compound & symmetry & system & method & remark & result \\
\hline
bare β-Si3N4(0001) & - & reaction Ti(NMe2)4 → Ti(NMe2)3* + NMe2* (dissociative adsorption), simulation box cross-sectional area: 1.50 nm2 & RPBE//r²SCAN+rVV10 & r2SCAN+rVV10 missed its lab check on barriers; a lower path may exist; other bonds change too & activation barrier for the reverse reaction 1.82 eV \\
reaction Cu(P(CH3)3)(Cp)* + O* → Cu(P(CH3)3)* + cyclo[CH(O)CHCHCHCH]* on Cu(111) & - & - & optB88-vdW//rev-vdW-DF2 & the same calculation in rev-vdW-DF2 missed its lab check; only an estimate, as no saddle converged; the top lies below the separated reactants or products & E_a relative to separately adsorbed reactants 0.39 eV \\
Ge(111), with one H on each top Ge atom & - & reaction Ge-H* + Si2Cl6 → Ge-Si(SiCl3)Cl2* + HCl (ligand exchange on a hydrogen-ended surface; SiCl3 = trichlorosilyl), slab model with a 1.25 nm² lateral cell & HSE06-D3(BJ)//r²SCAN+rVV10 & not checked against measurements & binding energy before reaction (negative if bound) -0.56 eV; reaction energy with both reactants and products at infinite separation 0.00 eV; pre-desorption reaction energy, from separated reactants to adsorbed products -0.24 eV; desorption energy of the gaseous product 0.23 eV \\
hydroxyl-covered monoclinic HfO2(-111) with OH densities of 2.3 nm⁻² (terminal) and 2.3 nm⁻² (bridging) & - & surface Hf atom (bonded to 5 O, and to Cl of the adsorbate; 1.6 Å below the adsorbate-free surface's top heavy atom) beside intact adsorbed WCl6, coverage = 0.76/nm2 & PBEsol ΔSCF on r²SCAN+rVV10 geometries & its lab check passed, but had no case like this; at best metastable, as a reacted form is lower; a bond of the surface opens; less sure for a transition metal in a compound & Hf 4f7/2 core-level shift with respect to the substrate line 0.15 eV \\
Mo(acac)3 adsorbed on Mo(110) precovered with 4.6 CH3 per nm² & - & 1.75 nm² cell, acac: acetylacetonate & rev-vdW-DF2 & - & maximum Mo–O bond distance in the adsorbate 2.12 angstrom; maximum C–O bond distance in the adsorbate 1.42 angstrom \\
cyclo[C(CH3)(SiI2)CHCHCHCH]* → cyclo[C(CH3)(SiI)CHCHCHCH]* + I* on the Si-terminated HfSi(210) surface (b < c < a setting) & - & - & optB88-vdW//rev-vdW-DF2 & the same calculation in rev-vdW-DF2 missed its lab check; the top lies below the separated reactants or products & energy barrier for the surface reaction from the adsorbed initial state -0.02 eV \\
InAl3P4 & P-43m & Pt on Al's site, an ordered alloy & DD-RSH-CAM & - & most positive thermodynamically stable charge state 1 e; lowest stable charge state -2 e \\
amorphous phase of GeS2 & - & reaction Ge-S + NH3 → Ge-NH2 + H-S of one molecule with one Ge-S bond, one bond chosen as representative, 2.21 Å long, coordination 4 S at the attacked Ge and 2 Ge at the leaving S, angle at that S 99° & r²SCAN on r²SCAN+rVV10 geometries & barely checked against measurements; a learned potential made the glass; probably about 0.2 eV too low, to judge by coupled cluster on molecules & transition state energy E_TS (referenced to the free gas and pristine glass) 1.23 eV; activation energy E_a from the lowest-energy pre-reaction state at the bond 1.70 eV \\
GaAl7N8 & Cm & Re on Al's site, an ordered alloy, on the 4b site with 4 N neighbours at a mean 1.89 Å & DFT-r2SCAN & the spin is unsure & N_unpaired (q = +4) 0.0; N_unpaired (q = +3) 1; N_unpaired (q = +2) 2; N_unpaired (q = +1) 1; N_unpaired (q = 0) 0.0; N_unpaired (q = -1) 5 \\
orthorhombic Hf0.5Zr0.5O2 between TiN(111) electrodes with 5.6 more O per nm² & - & Ti atom (bonded to 2 N at 2.07 to 2.08 Å, 3 O at 2.11 to 2.58 Å and 1 Cl at 2.35 Å; bonded to the added Cl; in the electrode's outer plane that the polarization points towards) at Cl on N's site (0.9 Å into the electrode from the electrode's outer plane that the polarization points towards) in a stack & r²SCAN ΔSCF & atoms' shifts narrowly missed their lab check; one small model of the interface; the oxide has a head-to-head domain wall & Ti 2p3/2 BE (vs. E_F, calibrated to one measured line) 454.30 eV; Ti 2p BE shift vs. the mean BE inside the defect-free electrode -0.85 eV \\
Si self-diffusion in bulk diamond-cubic Si & - & charge 0 & DFT-r2SCAN & not checked against measurements; not relaxed in its magnetic state & migration barrier of the Si vacancy 0.29 eV \\
Ru & P63/mmc, hexagonal & stretched along [2-1-13], otherwise unconstrained & DFT-r2SCAN & - & minimum phonon frequency over q-points commensurate with a small supercell at a tensile strain of 5% (excluding acoustic modes at Γ, imaginary given as negative) 1.16 THz \\
W(110) with 0.5 ML O in threefold hollows, (2×1) & - & band of the antisymmetric deformation of CH3 bonded to Si (6 modes per cell) at the reacting site after the step SiMe3(NMe2) → SiMe3* + NMe2*, computational cell 1.1 nm² in area & r²SCAN+rVV10 & such values missed their lab check in r2SCAN+rVV10; the product may have lower forms & intensity-weighted band center in the harmonic approximation 1447 1/cm; harmonic wavenumber ν̃ of the deuterated analogue (D instead of H) 1042 1/cm \\
RhF6* → RhF5* + F* on Si-terminated RhSi(011) (MnP type, b < a < c) with 12.6 H nm⁻² preadsorbed & - & slab area 1.58 × 10⁻¹⁴ cm² per cell & optB88-vdW//rev-vdW-DF2 & the same calculation in rev-vdW-DF2 missed its lab check on clean surfaces' barriers; it may split as it lands & energy barrier for the surface reaction from the adsorbed initial state 0.15 eV \\
amorphous multicomponent oxide with In, Ga and Zn cations in a mole ratio of 2:3:1 & - & O atom (neighbours Ga at 1.81 Å (which has 4 O), Ga at 1.85 Å (3 O), In at 2.24 Å (6 O); 3.26 Å from the defect) at an O vacancy (charge 0; the missing O was bonded to 1 In and 2 Ga; nearest metals Ga at 1.7 Å, Ga at 1.8 Å, In at 2.6 Å, In at 3.2 Å and Zn at 3.5 Å) & LAK ΔSCF on r²SCAN geometries & not checked against measurements; a learned potential made the glass & O 1s chemical shift in binding energy, referenced to the average of all O sites in the defect-free film -0.25 eV \\
V_O–F complex near the interface of SiO2 with Si(001), model 3 & - & z = 0.4 Å into amorphous SiO2, with z = 0 at interface 1 & DFT-r2SCAN & one site in one model; not checked against measurements & F binding energy (positive if bound) relative to interstitial F 5.2 Å into amorphous SiO2, Fermi level at the VBM of Si 1.89 eV \\